First-principles data

LiC₂HO₂(0 1 0) slab in P1̄, No. 2, 9.4 Å film by HSE12 → computed smallest direct gap 5.227 eV
CuZn₃Ga(1 0 0) slab in Cmcm, No. 63, 6.4 Å film by MS1 → vacuum work function 4.54 eV
LaZrTaN₃ in P2₁/m, No. 11, neutral La on the Zr site (LaZr), 24-atom cell, from the pure elements by hybrid DFT (HSE06) (remark: doubtful: it includes the strain energy of another functional's geometry) → defect formation energy 1.97 eV
AuZn₅(0 1 0) slab in P2₁/m, No. 11, 8.0 Å film by HSE12s (remark: doubtful: it includes the strain energy of another functional's geometry) → surface energy 0.93 J m⁻²